crystal; system; functional; remark; interatomic distance between bonded O and Si atoms [Å]; O–V bond length to the adsorbate [Å]
α-cristobalite SiO2(101) with 4.9 single silanols per nm²; "surface O atom (bonded to Si, and to V of the adsorbate; 0.1 Å above the adsorbate-free surface's top heavy atom) beside the adsorbed product of the step O-H* + VOCl3 → O-VCl3(OH)*, coverage 0.61 per nm²"; r2SCAN+rVV10; the product may have lower forms; 1.64; 1.73